First-principles data

With rev-vdW-DF2, we obtain for the reaction Ir(CH2CHCH)(CO)3* → Ir(CO)3* + CH2CHCH* on Si-terminated IrSi(011) (axes b < a < c) (remark: a lower path, on which other bonds change too, may exist) a Ir-C distance in the transition state (breaking bond) of 2.35 Å, a magnitude of the transition state's imaginary frequency (rigid slab) of 345 cm-1, a net Bader charge on the adsorbate in the transition state of -1.87 e and a zero-point correction to the forward barrier of -0.02 eV.
Calculations on the reaction IrO(MeCp)* → IrO* + (MeCp)* on Ir(211) with rev-vdW-DF2 yield a Ir-C distance in the transition state (breaking bond) of 2.41 Å, a magnitude of the transition state's imaginary frequency (rigid slab) of 88 cm-1, a net Bader charge on the adsorbate in the transition state of -0.78 e and a zero-point correction to the forward barrier of -0.12 eV.
Calculations on the reaction Ir(C2H4)2* → Ir(C2H4)* + C2H4* on Al/Ir-terminated IrAl(110) with rev-vdW-DF2 yield a Ir-C distance in the transition state (breaking bond) of 2.38 Å, a magnitude of the transition state's imaginary frequency (rigid slab) of 211 cm-1, a net Bader charge on the adsorbate in the transition state of -0.96 e and a zero-point correction to the forward barrier of -0.07 eV.